Calculated properties

DFT-PBE gives CaOsO2Se (space group P4/mmm) (at 12 GPa) a lattice constant a of 3.853 Å, a lattice constant c of 5.099 Å, a density of 7.486 g/cm³, a mean distance to the nearest neighbour of 2.211 Å, a shortest distance from Ca to its first shell of neighbours of 2.725 Å and a longest distance from Ca to its first shell of neighbours of 2.725 Å.

PBE0@PBE predicts that orthorhombic indium gallium aluminum phosphide (InGaAlP3) (space group Imm2, #44) ((001) plane strained biaxially by +1%) has a calculated smallest direct gap of 2.713 eV.

GFN1-xTB (tight binding) gives trigonal RePt3SSe7 (space group P3m1, #156) a density of states within about 0.4 eV of the Fermi level of 0.782 states/eV per atom.

MACE-MPA-0 (machine-learned potential) gives tetragonal YPbPSe (space group P4/mmm, #123) (using the YPbPS cell parameters) a shear modulus (Hill average) of 34.38 GPa, a Young's modulus (Hill average) of 90.05 GPa, an elastic constant C11 of 119.9 GPa, an elastic constant C12 of 82.55 GPa, an elastic constant C13 of 31.74 GPa and an elastic constant C33 of 178.4 GPa.

DFT-r2SCAN predicts that tetragonal barium lead tin oxide (Ba4PbSn5O15) (space group P4/mmm, #123) (shear strain of +6.75% between the [100] and [001] directions) (remark: doubtful) has a hole mass (harmonic mean over directions) of 1.061 m_e.

HSE06@PBE predicts that monoclinic In2GeSiO7 (space group Cm, #8) ((001) plane strained biaxially by -2%) has a calculated band gap of 4.22 eV.

DFT-PBE gives orthorhombic W2CoNi intermetallic (space group Pmmm, #47) ((001) plane strained biaxially by +2.25%) a lattice constant a of 2.730 Å, a lattice constant b of 3.817 Å, a lattice constant c of 5.265 Å, a density of 14.69 g/cm³, a mean distance to the nearest neighbour of 2.621 Å and a shortest distance from Co to its first shell of neighbours of 2.632 Å.

DFT-PBE predicts that orthorhombic Hf2GeSiO8 (space group Cmm2, #35) has a mean electron mass of 0.66 m_e.

PET-OMAD-S+D3(BJ) (machine-learned potential) predicts that monoclinic indium gallium selenide (InGa3Se4) (space group Cm, #8) (uniaxially strained by +2.25% along [100]) has a volume of 24.4 Å³/atom.

DFT-PBEsol predicts that rhombohedral Ru4GeSi3 (space group R3, #146) has a bulk modulus of 221 GPa.

DFT-r2SCAN predicts that cubic tungsten sulfide (WS3) (space group Pm-3m, #221) ((111) biaxial strain, ε∥ = +2.4%, ε⊥ = 0) (remark: doubtful) has a lowest optical phonon at the zone centre (negative if imaginary) of -118.4 cm⁻¹.

GFN1-xTB (tight binding) gives rhombohedral PbSi4C3Ge2 (space group R3m, #160) a volume of 16.1 Å³/atom.

GFN1-xTB (tight binding) gives WSSe (space group P-3m1) (-0.75% uniaxial strain along [11-20]) an energy relative to the unstrained cell of 0.607 meV/atom and a uniaxial stress, positive in tension of -1.454 GPa.

DFT-PBE gives monoclinic Ti3CuAl2 intermetallic (space group P2/m, #10) ((001) plane strained biaxially by +1%) a calculated band gap of 0.00 eV.

PBE0@PBE gives orthorhombic zirconium lead oxide (ZrPb2O6) (space group C222, #21) (at p = 1.5 GPa) a calculated band gap of 4.05 eV.

RPBE predicts that a sheet of MoS2 (+2.4% biaxial strain in its plane) (remark: without LO-TO splitting) has a top optical phonon of 438 cm-1.